{"formula": "LiTaOsSn", "sg": "F-43m", "xc": "DFT (PBEsol)", "formation energy [eV per atom]": -0.29}
{"formula": "Nb2C", "sg": "P-3m1", "xc": "RPA@r2SCAN", "formation energy [eV per atom]": -0.58, "experiment": "Nb2C (cph metal sublattice): formation enthalpy -195 kJ/mol (298 K)"}
{"formula": "InAlTe3", "sg": "Pm-3m", "xc": "hybrid DFT (HSE06)", "remark": "doubtful: it includes the strain energy of another functional's geometry", "formation energy [eV per atom]": 0.04}
{"formula": "ordered Sr0.5Ca0.5Cu2O3", "sg": "P21/m", "xc": "DFT (PBEsol)", "formation energy [eV per atom]": -1.38}
{"formula": "HfTi2Pt4Sb4", "sg": "Ama2", "xc": "hybrid DFT (HSE06)", "formation energy [eV per atom]": -1.00}
{"formula": "Co6Ga5Ge", "sg": "Cmmm", "case": "spins ferromagnetic", "xc": "DFT (r2SCAN)", "remark": "doubtful: it includes the strain energy of another functional's geometry", "formation energy [eV per atom]": -0.18}
{"formula": "ordered TiS0.5Se0.5Te", "sg": "R3m", "xc": "DFT (r2SCAN)", "remark": "doubtful: it includes the strain energy of another functional's geometry", "formation energy [eV per atom]": -1.00}
{"formula": "Pd2AuTl", "sg": "P42/mmc", "xc": "PET-OMat-S (machine-learned potential)", "formation energy [eV per atom]": -0.15}
{"formula": "MnPdGa2", "sg": "P4/mmm", "xc": "MS-B86bl", "remark": "not the ground state; doubtful: it includes the strain energy of another functional's geometry", "formation energy [eV per atom]": -0.42}
{"formula": "NbB", "sg": "Pnma", "xc": "DFT (PBEsol)", "formation energy [eV per atom]": -0.84}
{"formula": "YHgPb", "sg": "P63mc", "xc": "hybrid DFT (HSE06)", "formation energy [eV per atom]": -0.41}
{"formula": "RbBaCl3", "sg": "R-3", "xc": "DFT (LDA)", "remark": "doubtful: it includes the strain energy of another functional's geometry", "formation energy [eV per atom]": -2.42}
{"formula": "Na2ZnSnCl6", "sg": "R3", "xc": "WC", "formation energy [eV per atom]": -1.58}
{"formula": "Ge3Si6C5", "sg": "R3m", "xc": "DFT (LDA)", "remark": "doubtful: it includes the strain energy of another functional's geometry", "formation energy [eV per atom]": 0.54}
{"formula": "BiScO3", "sg": "Pcca", "xc": "MS1", "formation energy [eV per atom]": -2.35}
{"formula": "Pd4AgAu2", "sg": "C2/m", "xc": "PET-OMat-S (machine-learned potential)", "formation energy [eV per atom]": -0.08}
{"formula": "ordered Zn0.25Cd0.375Hg0.375Se0.25Te0.75", "sg": "P1", "xc": "MACE-MPA-0 (machine-learned potential)", "formation energy [eV per atom]": -0.40}
{"formula": "SrAgCl6", "sg": "R-3m", "xc": "DFT (LDA)", "remark": "doubtful: it relaxed to a cell whose proportions differ from the given one's by over 8%", "formation energy [eV per atom]": -1.30}
{"formula": "ScAuPd", "sg": "P4/mmm", "xc": "optB88-vdW", "formation energy [eV per atom]": -0.87}
{"formula": "ordered PtS1.5Te0.5", "sg": "P-1", "xc": "rev-vdW-DF2", "formation energy [eV per atom]": -0.41}
{"formula": "Hg2SeS", "sg": "P-4m2", "xc": "rSCAN", "formation energy [eV per atom]": -0.28}
{"formula": "CuInTe2", "sg": "I-42d", "xc": "DFT (LDA)", "formation energy [eV per atom]": -0.14, "experiment": "formation enthalpy -107.1 kJ/mol"}
{"formula": "RbKAuAs", "sg": "P21/m", "xc": "DFT (r2SCAN)", "formation energy [eV per atom]": -0.62}
{"formula": "Pt5Ga3", "sg": "Pbam", "xc": "r2SCAN+SOC", "formation energy [eV per atom]": -0.55}
{"formula": "MgSn5Se6", "sg": "C2/m", "xc": "DFT (PBEsol)", "formation energy [eV per atom]": -0.56}
{"formula": "VMoNbS6", "sg": "Cm", "xc": "rev-vdW-DF2", "formation energy [eV per atom]": -1.09}
{"formula": "Ba2CoZnN2", "sg": "Pmmm", "xc": "PET-OMat-S (machine-learned potential)", "formation energy [eV per atom]": -0.30}
{"formula": "Pd2Te3", "sg": "R-3m", "xc": "r2SCAN+rVV10", "formation energy [eV per atom]": -0.31}
{"formula": "NaLiVF6", "sg": "P312", "xc": "OFR2", "formation energy [eV per atom]": -2.88}
{"formula": "Cs3RhF6", "sg": "C2/m", "xc": "DFT (r2SCAN)", "formation energy [eV per atom]": -2.62}
{"formula": "K2ZnCl4", "sg": "C2/m", "xc": "SevenNet-0+D3(BJ) (machine-learned potential)", "formation energy [eV per atom]": -1.77}
{"formula": "Na2SrSe2", "sg": "P-3m1", "xc": "MACE-MPA-0+D3(BJ) (machine-learned potential)", "formation energy [eV per atom]": -1.51}